First-principles data

Ag2PdMg4 in R-3m, #166 was studied in DFT-HSE06, where its volume equals 19.4 Å³/atom. Within DFT-PBEsol, PbRuBa2S6 in P4/mmm, #123 (under an applied pressure of 4 GPa) is found to have a volume of 23.0 Å³/atom.